We ran the RPA on formation and cohesion (on r2SCAN's orbitals) on Al3CuTe5 (P1) and found that its formation energy E_f at the RPA level is -0.57 eV atom⁻¹ and its cohesive energy in the random-phase approximation is 3.24 eV atom⁻¹. We ran the RPA on formation and cohesion (on r2SCAN's orbitals) on HfO8Zr3 (P-1) (remark: from hcp Zr) and found that its formation energy E_f at the RPA level is -3.71 eV atom⁻¹. When As2Cu4Sr (R-3m) is calculated with the RPA on formation and cohesion (on r2SCAN's orbitals) (remark: from grey As), the formation energy E_f at the RPA level is -0.42 eV atom⁻¹. When C2Li2 (Immm) is calculated with the RPA on formation and cohesion (on r2SCAN's orbitals), the formation energy E_f at the RPA level is -0.17 eV atom⁻¹ and the cohesive energy in the random-phase approximation is 4.43 eV atom⁻¹. Experiment gives it a formation enthalpy of -59 kJ/mol. We ran the RPA on formation and cohesion (on r2SCAN's orbitals) on BiK2Tl2 (C2/c) and found that its formation energy E_f at the RPA level is -0.21 eV atom⁻¹. We ran the RPA on formation and cohesion (on r2SCAN's orbitals) on C2Hf3Si (P63/mmc) and found that its formation energy E_f at the RPA level is -0.92 eV atom⁻¹ and its cohesive energy in the random-phase approximation is 7.20 eV atom⁻¹. We ran the RPA on formation and cohesion (on r2SCAN's orbitals) on BeSiAsP (Cc) (remark: from grey As) and found that its formation energy E_f at the RPA level is -0.40 eV atom⁻¹. We ran the RPA on formation and cohesion (on r2SCAN's orbitals) on Al5C3N (P63mc) and found that its formation energy E_f at the RPA level is -0.54 eV atom⁻¹ and its cohesive energy in the random-phase approximation is 5.23 eV atom⁻¹. We ran the RPA on formation and cohesion (on r2SCAN's orbitals) on BaMgO2 (P3121) and found that its formation energy E_f at the RPA level is -2.87 eV atom⁻¹ and its cohesive energy in the random-phase approximation is 4.89 eV atom⁻¹. We ran the RPA on formation and cohesion (on r2SCAN's orbitals) on AsLi2S4Sc3 (R-3m) (remark: from grey As) and found that its formation energy E_f at the RPA level is -1.87 eV atom⁻¹. When AlB2Ir5Sc2 (P4/mbm) is calculated with the RPA on formation and cohesion (on r2SCAN's orbitals), the formation energy E_f at the RPA level is -0.96 eV atom⁻¹ and the cohesive energy in the random-phase approximation is 6.81 eV atom⁻¹. When In5Pd7 (C2/m) is calculated with the RPA on formation and cohesion (on r2SCAN's orbitals) (remark: from fcc In), the formation energy E_f at the RPA level is -0.59 eV atom⁻¹. We ran the RPA on formation and cohesion (on r2SCAN's orbitals) on Mg2N3Nb (C2/c) and found that its formation energy E_f at the RPA level is -1.12 eV atom⁻¹ and its cohesive energy in the random-phase approximation is 5.12 eV atom⁻¹. When BC3N (R3m) is calculated with the RPA on formation and cohesion (on r2SCAN's orbitals), the formation energy E_f at the RPA level is -0.42 eV atom⁻¹ and the cohesive energy in the random-phase approximation is 6.76 eV atom⁻¹. When AgBaSb (P-6m2) is calculated with the RPA on formation and cohesion (on r2SCAN's orbitals), the formation energy E_f at the RPA level is -0.88 eV atom⁻¹ and the cohesive energy in the random-phase approximation is 3.30 eV atom⁻¹. When InSc2 (P63/mmc) is calculated with the RPA on formation and cohesion (on r2SCAN's orbitals) (remark: from fcc In), the formation energy E_f at the RPA level is -0.39 eV atom⁻¹. When MgNi3P2 (C2/m) is calculated with the RPA on formation and cohesion (on r2SCAN's orbitals), the formation energy E_f at the RPA level is -0.54 eV atom⁻¹ and the cohesive energy in the random-phase approximation is 4.01 eV atom⁻¹. When SrPt2 (Fd-3m) is calculated with the RPA on formation and cohesion (on r2SCAN's orbitals), the formation energy E_f at the RPA level is -0.89 eV atom⁻¹ and the cohesive energy in the random-phase approximation is 5.12 eV atom⁻¹. When IrSiTi (Pnma) is calculated with the RPA on formation and cohesion (on r2SCAN's orbitals) (remark: from hcp Ti), the formation energy E_f at the RPA level is -0.98 eV atom⁻¹. We ran the RPA on formation and cohesion (on r2SCAN's orbitals) on ScPt3Al (Cmmm) and found that its formation energy E_f at the RPA level is -1.10 eV atom⁻¹ and its cohesive energy in the random-phase approximation is 5.88 eV atom⁻¹. When PbSr2 (Pnma) is calculated with the RPA on formation and cohesion (on r2SCAN's orbitals), the formation energy E_f at the RPA level is -0.64 eV atom⁻¹ and the cohesive energy in the random-phase approximation is 2.66 eV atom⁻¹. We ran the RPA on formation and cohesion (on r2SCAN's orbitals) on InAlSi2S6 (I4/mcm) (remark: from fcc In) and found that its formation energy E_f at the RPA level is -0.87 eV atom⁻¹. We ran the RPA on formation and cohesion (on r2SCAN's orbitals) on pentlandite Co9S8 (remark: from ferromagnetic hcp Co) and found that its formation energy E_f at the RPA level is -0.39 eV atom⁻¹. In the lab, it shows a formation enthalpy of -820 kJ/mol. When gamma-CuBr (F-43m) is calculated with the RPA on formation and cohesion (on r2SCAN's orbitals), the formation energy E_f at the RPA level is -0.46 eV atom⁻¹ and the cohesive energy in the random-phase approximation is 2.67 eV atom⁻¹. When it is measured, the formation enthalpy is -104.6 kJ/mol (298 K) and the cohesive energy is 557 kJ/mol, or 2.89 eV per atom (heats of formation).